First-principles data

P21/c-HfO2, epitaxially strained to the (111) plane of the polar phase at -1% biaxial strain, in its own lowest-energy orientation
functional: r2SCAN+rVV10
remark: the monoclinic phase is strongly distorted
volume per cation site: 34.54 Å³
mean in-plane stress (positive if tensile): -0.4 GPa

wurtzite GaN [P63mc], Mg on Ga's site next to a vacancy of Ga, charge -1, spin 3/2, about C1 symmetry
functional: DD-PBE0 on HSE06 geometries
net spin on all the Ga atoms: -0.03 electrons
net spin on all the Mg atoms: 0.00 electrons
net spin on all the N atoms: 3.02 electrons

pseudomorphic Mg on bare cubic TaN(100)
functional: RPBE
remark: the same calculation in r2SCAN+rVV10 missed its lab check on wetting; depends on the slab's thickness, as the crystal is unstable; a soft, vacancy-free slab, unlike the real crystal; the slab's layers can slide, which moves energies by 0.2 eV
energy per atom to add monolayer 1 from the unstrained bulk metal (negative if it wets): -0.03 eV
energy per atom to add monolayer 2 from the unstrained bulk metal: 0.02 eV
change in surface energy from the first monolayer, against the bulk metal: -0.06 J/m²
binding energy per atom of the first monolayer against free atoms (positive if bound): 1.37 eV

the gas-phase protolysis CuCl + H2O2 → Cu(OOH) + HCl
functional: PW6B95-D3(BJ)//ωB97X-D3(BJ)
remark: the same calculation in ωB97M-V missed its lab check on transition metals' reaction enthalpies
reaction enthalpy at 298 K: 115.0 kJ/mol

protolytic elimination of HCl from SiH2Cl2 + CH3OH to form SiH2ClOCH3 in the gas phase
functional: ωB97M-V//ωB97X-D3(BJ)
reaction enthalpy at 298 K: -16.3 kJ/mol
Gibbs energy of reaction at 100 °C and 1 bar: -13.4 kJ/mol
Gibbs energy of reaction at 200 °C and 1 bar: -12.3 kJ/mol
Gibbs energy of reaction at 300 °C and 1 bar: -11.3 kJ/mol
Gibbs energy of reaction at 400 °C and 1 bar: -10.3 kJ/mol

Hf0.5Zr0.5O2 with the monoclinic P21/c structure, Sb acceptors on 18.8% of the cation sublattice, O-site vacancies (4.69%) providing charge compensation, zero stress, one Hf13Zr13Sb6O61 special quasirandom structure (SQS)
functional: r2SCAN+rVV10
mean Bader charge of Sb: 1.99 e
mean Bader charge of Hf: 2.71 e
mean Bader charge of Zr: 2.69 e
mean Bader charge of O: -1.35 e

Ir/h-BN free-standing monolayer with a pentagon-heptagon grain boundary, tilt angle 21.8°, homoelemental N-N bonds (one Ir atom)
functional: RPBE on r2SCAN+rVV10 geometries
remark: the same calculation in r2SCAN+rVV10 missed its lab check; the highest hop lies on one face, not in the crossing
energy relative to the free atom (at the transition state for passing through): 0.08 eV
energy relative to an adatom on the pristine sheet (at the transition state for passing through): 0.32 eV

Σ67 (972)[-111] symmetric tilt grain boundary in bcc W
functional: RPBE
remark: the same calculation in r2SCAN missed its lab check
grain boundary energy: 2.345 J/m²

diamond cubic Si [Fd-3m], interstitial Mg
functional: r2SCAN with HSE06 band edges + a hydrogenic model with r2SCAN's band mass
remark: a lower state may be missing
transition level above valence band (+2/+1): 1.03 eV
transition level below conduction band (+2/+1): 0.11 eV
transition level above valence band (+1/0): 1.11 eV
transition level below conduction band (+1/0): 0.03 eV
experiment: Si (Fd-3m): defect level below the conduction band = 0.11 eV (for Mg, double donor, first level, interstitial Mg, absorption and ESR), defect level below the conduction band = 107.5 meV, or 0.1075 eV (for Mg, double donor, interstitial, neutral Mg0), defect level below the conduction band = 0.2565 eV (for Mg, donor, interstitial Mg(+)), defect level below the conduction band = 0.1075 eV (for Mg, donor, interstitial Mg(0))

beta-Si3N4 [P63/m], C on N's site next to P on Si's site, charge -1, spin 1/2, on the N site with 3 Si at a mean 1.74 Å, about Cs symmetry, nucleus: P with 1 C at 1.71 Å and 3 N at 1.73 to 1.82 Å, part of the defect and with the most spin
functional: HSE06
remark: this charge is never the stable one; the isotropic part lacks core polarization
principal ³¹P hyperfine value (smallest in size): 2750 MHz
principal ³¹P hyperfine value (middle in size): 2797 MHz
principal ³¹P hyperfine value (largest in size): 3110 MHz

the Σ15 (5-12)[11-2] symmetric tilt grain boundary in diamond-cubic C
functional: r²SCAN
remark: from thin grains and few k-points, so it can be tenths of an eV off; a lower structure may exist
highest occupied level relative to the bulk valence band maximum: -0.26 eV
lowest empty level relative to the bulk conduction band minimum: -0.18 eV

non-crystalline In–Ga–Zn oxide with [In]:[Ga]:[Zn] = 3:1:2, O atom (neighbours Zn at 1.96 Å (which has 4 O), In at 2.04 Å (5 O), In at 2.10 Å (6 O); 2.44 Å from the defect) at interstitial H (charge 0; as H on metal; nearest metals Zn at 1.7 Å, In at 2.6 Å, In at 2.7 Å, Zn at 3.0 Å and Ga at 3.0 Å)
functional: LAK on r2SCAN geometries
remark: a learned potential made the glass; the structure isn't a minimum in HSE06; this form is never the stable one in HSE06
net s spin on the atom (in its PAW sphere): 0.007 electrons
net p spin on the atom (in its PAW sphere): 0.084 electrons

AuCu3-type LuGa3
functional: RPBE + Boltzmann transport with electron-phonon scattering
remark: the same calculation in r2SCAN missed its lab check on Hall coefficients for a constant mean free path
ordinary weak-field Hall coefficient at 295 K (negative if electron-like): -2.05 ×10⁻¹⁰ m³/C
phonon-limited Hall mobility at 295 K: 14 cm²/(V s)

gas-phase negative ion formation via e⁻ + OsOCl3 → OsCl3 + O⁻
functional: B2GP-PLYP-D3(BJ)//ωB97X-D3(BJ)
remark: not checked against measurements
thermochemical threshold energy at 0 K: 4.05 eV

α-quartz GeO2 [P3121], F on O's site
functional: G0W0@r2SCAN + r2SCAN relaxation energies
remark: the host's gap may be too narrow; the carriers probably lie mostly on the host's atoms; not converged with the cell's size; not checked against measurements
transition level above valence band (+1/-1): 4.84 eV

[TiCl(OH)3(H2O)2]⁰(aq), singlet state, octahedral geometry
functional: B3LYP-D4/C-PCM with 12 explicit outer waters
mean bond length from Ti to Cl: 2.626 Å
mean bond length from Ti to hydroxide: 1.816 Å
mean bond length from Ti to water: 2.310 Å
number of hydrogen bonds donated to the outer waters: 6
number of hydrogen bonds accepted from the outer waters: 4

model 2 of the a-SiO2/a-InGaZnO4 interface with a nearby O vacancy and added H, in the amorphous InGaZnO4, 0.5 Å away from interface 1
functional: HSE06
remark: one site in one model; includes a wider rearrangement of the stack; a lower structure may be missing; the passivant doesn't stay bonded at the defect; not checked against measurements
binding energy (positive if bound) relative to interstitial H 5.0 Å into the amorphous SiO2 (Fermi level at the VBM of amorphous InGaZnO4): 0.69 eV

cyclo[CCCHCHCH] adsorbed on Ni/Si-terminated NiSi(111) precovered with 13.0 Si per nm², 1.16 nm² surface supercell
functional: rev-vdW-DF2
remark: this method missed its lab check on clean surfaces; an adsorbed state may be short-lived
change in adsorption energy from the clean surface (positive if weaker): 0.16 eV

cubic Al3Lu [Pm-3m], V_Al defect
functional: PBEsol + dilute-defect thermodynamics
remark: the same calculation in r2SCAN missed its lab check on diffusion in compounds
effective (Arrhenius) formation energy at 300 °C (stoichiometric crystal): 1.37 eV
effective (Arrhenius) formation energy at 300 °C (0.2 at.% excess Al): 1.77 eV
effective (Arrhenius) formation energy at 300 °C (0.2 at.% excess Lu): 0.85 eV

[In(NH3)6]³⁺ complex in water, singlet state, octahedral geometry
functional: B3LYP-D4/C-PCM with no outer waters
bond length from In to ammonia: 2.291 Å

gas-phase reaction Al(Me-amd)(CH3)2 → AlH(CH3)2 + CH3NC(CH3)NCH2, Me-amd: N,N'-dimethylacetamidinate
functional: RPBE//ωB97M-V
remark: the same calculation in ωB97M-V missed its lab check on main-group barriers; the saddle lies below the separated products; a bond opens before this saddle, over an unknown barrier
activation enthalpy at 298 K (one step): 184.6 kJ/mol

HfO2/SiO2 on Si(001) (model 2), mean line of the regular Si atoms inside the amorphous SiO2 on the channel's lower face in a stack
functional: HSE06 ΔSCF
remark: one small model of the interface; includes this model's interface dipole
core-level Si 2p binding energy (from the valence band maximum of Si, calibrated to one measured line): 102.63 eV

stack of α-In2Se3-type Ga2Se3 (fourfold side down), α-In2Se3-type Ga2Se3 (fourfold side up) and α-In2Se3-type Ga2Se3 (fourfold side down) (bottom to top) in AbBcA BaCcB CaAbC stacking, site letters run upward through the stack, cations lowercase and anions uppercase
functional: rev-vdW-DF2
remark: not checked against measurements
valence band maximum relative to the vacuum above: -6.139 eV
conduction band minimum relative to the vacuum above: -5.544 eV

NiAl (CsCl prototype), Σ3 (111)[1-10] symmetric tilt grain boundary, Cl on Ni site, ground-state solute position, one solute per 0.57 nm² of boundary
functional: r²SCAN
shortest Cl-Ni distance from the solute: 2.09 Å
shortest Cl-Al distance from the solute: 2.35 Å
Bader charge of the Cl solute: -1.05 e
Voronoi volume of the Cl solute: 15.0 Å³